First-principles data

Compound & Space group & Theory & Remark & Result \\
\hline
CaInF6 & Fm-3m & PBEsol & doubtful: the average over energy may be far from the value at the Fermi level itself, and can even change the other way & density of electronic states g(E) within roughly 0.2 eV on either side of the Fermi level 1.689 states/eV per atom \\
TaFeIrNi & Pmmm, No. 47 & HSE03 & - & density of electronic states g(E) within roughly 0.2 eV on either side of the Fermi level 0.326 states/eV per atom; spin polarisation in the vicinity of the Fermi level -35.30 %; highest spin moment of any atom 2.777 μB \\